Simulation summary

1. ordered Ta0.5Nb0.5C in P-6m2, No. 187: r2SCAN+SOC formation energy -0.28 eV per atom
2. LaNbO4 (lanthanum orthoniobate) in Cmmm, No. 65: PBEsol formation energy -2.95 eV per atom